DFT results

r²SCAN+U+rVV10 predicts that Mn3Al2Si3O12 [Ia-3d] has a largest atomic moment of 4.35 μB, a magnetisation of 0.00 T and a lead of parallel spins over the best other order of -4 meV per magnetic atom.
r2SCAN gives F5 O1 Ti2 [I4/mmm, tetragonal] a largest atomic moment of 0.36 μB, a magnetisation of 0.10 T, a size of the spin polarisation at Fermi level of 100 % and a lead of parallel spins over the best other order of 10 meV per magnetic atom.
r²SCAN+rVV10 gives Cr2 O6 Th1 [Fddd, orthorhombic] a largest atomic moment of 1.65 μB, a magnetisation of 0.00 T and a lead of parallel spins over the best other order of -10 meV per magnetic atom.
Measurements on YCrO3 (Pnma) find an ordered moment of 2.96 μB (for Cr, 4.2 K). r2SCAN gives YCrO3 [Pnma] a largest atomic moment of 2.34 μB, a magnetisation of 0.00 T and a lead of parallel spins over the best other order of -34 meV per magnetic atom.
r2SCAN gives GdRuGe [Pnma] a largest atomic moment of 7.11 μB, a magnetisation of 1.50 T, a size of the spin polarisation at Fermi level of 35 % and a lead of parallel spins over the best other order of 11 meV per magnetic atom.
r2SCAN gives Mn1 Pt1 Zn1 [P63/mmc, hexagonal] a largest atomic moment of 4.07 μB, a magnetisation of 0.00 T, a size of the spin polarisation at Fermi level of 0.0 % and a lead of parallel spins over the best other order of -55 meV per magnetic atom.
r²SCAN+rVV10 predicts that Ba2Mn4SbP3 [P4mm] has a largest atomic moment of 3.77 μB, a magnetisation of 0.00 T and a lead of parallel spins over the best other order of -447 meV per magnetic atom.
PBE gives Ca1 Cu3 O12 V4 [Im-3, cubic] a largest atomic moment of 0.25 μB, a magnetisation of 0.03 T, a size of the spin polarisation at Fermi level of 29 % and a lead of parallel spins over the best other order of 0.0 meV per magnetic atom.